First-principles data

GaSb, +1.6% isotropic strain within the (111) plane by LAK → strain energy per atom 5.632 meV atom⁻¹, mean in-plane stress σ∥ (positive = tensile) 1.682 GPa
Ag₃PdLa₄ in P4/mmm by r2SCAN → D_calc 7.585 g/cm3, average nearest-neighbor distance 3.244 Å, a-axis lattice constant 3.762 Å, c 15.24 Å, average distance from the La site to the atoms in its nearest-neighbour shell 3.402 Å
MgAg₂SiTe₄ in I-42m by r2SCAN+rVV10 → average volume per atom 30.8 Å3/atom
ordered ZnTe₀.₇₅Se₀.₂₅ in P-43m by PBEsol → longitudinal sound velocity vl (polycrystalline) 3.909 km/s, aggregate shear-wave velocity VS 2.101 km/s, θD from the mean sound velocity 234.3 K
CaZnO2 in P-4m2 by PET-MAD-S 1.6 (machine-learned potential) → average volume per atom 13.0 Å3/atom
Al₆PAs₅ in P-4m2 by PBEsol → bulk modulus B0 75 GPa
AgRbH₃ in I4/mmm by r2SCAN → electron effective mass 0.50 m0
Al₃In₂NiY₃ in P-62m by optB86b-vdW → computed Eg 0.00 eV
NaGeAs in R3m by r2SCAN → reciprocal of the direction-averaged inverse hole effective mass 0.360 m0
LaFe2Si in C2/m by HSE06 → computed Eg 0.00 eV
corundum-type V₂O₃, -3.6% isotropic strain within the (10-10) plane by PBEsol → net magnetization 0.42 μB/atom
Cs2TaOF5 in I4mm by r2SCAN+D3(BJ)-ATM → low-frequency dielectric constant 5.8